Calculated properties

formula & symmetry & case & functional & nearest-neighbor distance of P in bulk, q = +1 [Å] & q_Löwdin(P), bulk, defect charge +1 [e] \\
\hline
SiC (carborundum) & P6$_{3}$mc & P_C at a 90° C-core Shockley partial on the (0001) basal plane, 4H polytype, Burgers vector 1/3⟨1-100⟩, line along ⟨11-20⟩, glide plane (0001), core structure: glide set, with the double-period reconstruction, one defect per 12.3 Å of line & r²SCAN & 2.15 & -0.11 \\